Simulation summary

crystal, space group, system, theory, remark, result
Cr3NbTa2N6, "P31m, no. 157", -, optB86b-vdW, doubtful: it includes the strain energy of another functional's geometry, formation energy -0.69 eV per atom
MoB2, P63/mmc, "S substituting for B (site 2 of 3), 1 in 32", PBE, -, substitution energy 6.19 eV